Simulation summary

| compound | space group | functional | result |
|---|---|---|---|
| Zn2Mo3O8 | P6_3mc | r2SCAN | conduction band edge slope dE_c/dT at 300 K with fixed lattice parameters -0.17 meV/K; ZPR_c at fixed lattice constants -296 meV; fixed-lattice ΔE_CBM(300 K) -321 meV |
| Ba3TeSe2 | Immm | r2SCAN | conduction band edge slope dE_c/dT at 300 K with fixed lattice parameters -0.13 meV/K; ZPR_c at fixed lattice constants -39 meV; fixed-lattice ΔE_CBM(300 K) -64 meV |
| Ga3AlO6 | R-3 | r2SCAN | conduction band edge slope dE_c/dT at 300 K with fixed lattice parameters -0.24 meV/K; ZPR_c at fixed lattice constants -186 meV; fixed-lattice ΔE_CBM(300 K) -218 meV |
| ceria (cerium(IV) oxide) | - | r2SCAN | VBM shift per unit temperature at 300 K excluding lattice expansion 0.19 meV/K; fixed-lattice zero-point renormalisation of the valence band edge 143 meV; valence band edge shift at 300 K (fixed lattice) 170 meV |
| BaGe7P12 | R-3 | r2SCAN | conduction band edge slope dE_c/dT at 300 K with fixed lattice parameters -0.34 meV/K; ZPR_c at fixed lattice constants -65 meV; fixed-lattice ΔE_CBM(300 K) -133 meV |
| In3AlO6 | R-3 | r2SCAN | conduction band edge slope dE_c/dT at 300 K with fixed lattice parameters -0.19 meV/K; ZPR_c at fixed lattice constants -117 meV; fixed-lattice ΔE_CBM(300 K) -145 meV |
| Ba2Zn2AsPO | Cm | r2SCAN | VBM shift per unit temperature at 300 K excluding lattice expansion 0.15 meV/K; fixed-lattice zero-point renormalisation of the valence band edge 51 meV; valence band edge shift at 300 K (fixed lattice) 78 meV |
| CuMg2GaSe4 | I-42m | r2SCAN | VBM shift per unit temperature at 300 K excluding lattice expansion 0.17 meV/K; fixed-lattice zero-point renormalisation of the valence band edge 44 meV; valence band edge shift at 300 K (fixed lattice) 77 meV |
| ZnMoTeO6 | P2_12_12 | r2SCAN | conduction band edge slope dE_c/dT at 300 K with fixed lattice parameters -0.42 meV/K; ZPR_c at fixed lattice constants -251 meV; fixed-lattice ΔE_CBM(300 K) -323 meV |
| YSc3O6 | P2_1/m | r2SCAN | conduction band edge slope dE_c/dT at 300 K with fixed lattice parameters -0.08 meV/K; ZPR_c at fixed lattice constants -174 meV; fixed-lattice ΔE_CBM(300 K) -180 meV |
| MgZnTeSe | R3m | r2SCAN | VBM shift per unit temperature at 300 K excluding lattice expansion 0.28 meV/K; fixed-lattice zero-point renormalisation of the valence band edge 44 meV; valence band edge shift at 300 K (fixed lattice) 107 meV |
| CuAu-ordered Ga2AsP | P-4m2 | r2SCAN | VBM shift per unit temperature at 300 K excluding lattice expansion 0.13 meV/K; fixed-lattice zero-point renormalisation of the valence band edge 24 meV; valence band edge shift at 300 K (fixed lattice) 50 meV |